Simulation summary

## Ta3W2Fe (P4/mmm), neutral Fe-on-Ta antisite (8-fold site), 24-atom cell, from the pure elements
DFT-PBEsol results
formation enthalpy: 1.38 eV

## Ba2HfZrF12 (C222, orthorhombic)
DFT-HSE06 results
calculated band-gap energy: 8.86 eV

## MnRu5Al10 (I4mm, tetragonal)
PET-OMat-S (machine-learned potential) results
Hill shear modulus: 91.21 GPa
E_Hill: 230.5 GPa
highest zone-center phonon frequency of the computed cell: 420.2 cm⁻¹
E_mix (ref. Mn3Al5 and Ru3Al5, both P4/mmm): 6.813 meV/atom
Poisson's ratio (Voigt–Reuss–Hill average): 0.264
polycrystalline longitudinal sound velocity: 6.764 km/s

## TiMo (Pm-3m)
DFT-HSE06 results
calculated band-gap energy: 0.00 eV

## VMoPt4 (Pmmm)
r²SCAN-L results
electronic density of states near the Fermi level (within about 0.4 eV): 0.698 states/eV per atom

## TiCo6Al5 (010) (Cmmm, orthorhombic), d_slab = 6.0 Å
DFT-r2SCAN results
avg. NN distance r_NN: 2.432 angstrom
vertical distance between the film's topmost and bottommost nuclei: 4.152 angstrom
min. internuclear distance: 2.398 angstrom

## CdI2-type nickel dioxide, Te_{Ni} center, 1 in every 9 substituted
rVV10 results
remark: doubtful: the moment doesn't fit the electron count, so bands are partly filled on this k-mesh
total spin magnetic moment of the cell: 1.215 Bohr magnetons
maximum local spin moment: 0.138 Bohr magnetons

## β-germanium nitride, Ag_{Ge} center, doped with 8.33% silver
DFT-r2SCAN results
total spin magnetic moment of the cell: 1 Bohr magnetons
maximum local spin moment: 0.552 Bohr magnetons

## MgY2Pd3Al4 (P-4m2), Cu substituting for Pd (8-fold site), 1 in 12
AM05 results
remark: doubtful: it includes the strain energy of another functional's geometry
substitution energy E_sub: 1.48 eV

## Ti2Ge (001) (P4/nmm, tetragonal), d_slab = 14.2 Å
HSEsol results
remark: doubtful: it includes the strain energy of another functional's geometry
surface energy γ: 1.65 J/m^2

## Pt12Sn3Pb (Im-3m, cubic)
PET-OMAD-S (machine-learned potential) results
Hill shear modulus: 56.31 GPa
E_Hill: 154.4 GPa
highest zone-center phonon frequency of the computed cell: 168.9 cm⁻¹
E_mix (ref. Pt3Sn and Pt3Pb, both Pm-3m): 0.268 meV/atom
Poisson's ratio (Voigt–Reuss–Hill average): 0.371
polycrystalline longitudinal sound velocity: 3.842 km/s

## Mg3Y3AuAgCu (P3, trigonal)
DFT (LDA) results
electronic density of states near the Fermi level (within about 0.4 eV): 0.813 states/eV per atom

## V5GaAl2, (100)-oriented film, ~9 Å thick ({110} of the parent tetragonal lattice), outermost Al replaced by Zn
DFT-HSE06 results
electronic density of states near the Fermi level (within about 0.2 eV): 0.554 states/eV per atom

## Ru2CoNi2Al5 (P4/mmm, tetragonal), neutral V_{Ni} center, cell size N_atoms = 40
optPBE-vdW results
remark: doubtful
total spin magnetic moment of the cell: 1.696 Bohr magnetons

## NbPt2SeS2Te3 (Cm, monoclinic)
r²SCAN+rVV10 results
average volume per atom: 24.5 Å^3/atom

## Y2Rh3Si (P63/mmc), neutral Rh-on-Y antisite, 36-atom cell
SOGGA results
electronic density of states near the Fermi level (within about 0.4 eV): 0.591 states/eV per atom